Calculated properties

- Bi2SiO5 (Cmc21), (310) surface: r²SCAN+rVV10 ionization potential 6.1 eV
- Cu2ZrIn (Fm-3m): r2SCAN theoretical band gap 0.0 eV